Within optB88-vdW, Ga4AlSbAs4 in No. 8 is found to have a Ga4AlSb5–Ga4AlAs5 mixing energy (Imm2 endmembers as reference) of 9.862 meV atom⁻¹.